First-principles data

crystal  case  functional  remark  result
silicon (100)-(2×1) with a single hydrogen on each dimer atom  etch step (*O)2(*SiH)SiH + H(g) → (*O)2SiH2 + *SiH• (H• breaking the Si-Si dimer bond; O inserted in two of its back bonds), 1.18 nm^2 surface supercell  r²SCAN+rVV10  -  bond distance of the new Si–H bond in the final state 1.48 Å
polar Pca2₁ phase of HfO$_2$ with 3.12 cat.% Sr and compensating vacancies on 1.56% of O sites  (001) epitaxial film, biaxial strain of -3%, alloy modelled by one Hf$_{31}$SrO$_{63}$ SQS, spatially uniform switching via a tetragonal structure  DFT-LDA  the same calculation in r2SCAN+rVV10 missed its lab check; real films switch at far lower fields  ideal coercive field from the steepest point of the switching energy profile, forward 14.3 MV/cm; backward-switching intrinsic E$_c$, from the steepest gradient of the energy–polarization path 8.5 MV/cm
the reaction HCHO* → CH2* + O* on Al/Ir-terminated IrAl(110)  -  r²SCAN+rVV10//rev-vdW-DF2  not checked against measurements  reaction energy with each species adsorbed separately -0.40 eV
reaction MoCp2Cl2* + SiH3* → MoCp2Cl* + SiH3Cl* on Mo(110)  -  harmonic transition-state theory on rev-vdW-DF2  this method missed its lab check on barriers; the barrier may be far too high, as the path may not begin at the reactant's lowest pose; only an estimate, as no saddle converged  log10 of the site-normalized forward rate constant in s⁻¹ at unit coverages, 200 °C -4.2; log10 of the site-normalized forward rate constant in s⁻¹ at unit coverages, 300 °C -1.1; log10 of the site-normalized forward rate constant in s⁻¹ at unit coverages, 400 °C 1.1; log10 of the reverse rate constant in s⁻¹ at 300 °C, per site at unit coverages -21.0